Cu1 Ni4 O8 in Cm, No. 8; r2SCAN+U (remark: the magnetic order is undecided); magnetic moment 0.08 μB per atom
LaP in P63/mmc; r2SCAN; magnetic moment 0.00 μB per atom
Ca5 Rh1 Sm2 in C2/m, No. 12; r2SCAN (remark: 4f moments left out); magnetic moment 0.00 μB per atom
Ba1 Ge2 Sc1 in Cmcm, No. 63; PBEsol; magnetic moment 0.00 μB per atom